Task: estimate the optB88-vdW result for Ti3S in R-3c (remark: doubtful: it includes the strain energy of another functional's geometry).
Answer: E_form -0.64 eV atom⁻¹

Task: estimate the PBEsol result for SrAsH in P21/m.
Answer: bulk modulus B0 37 GPa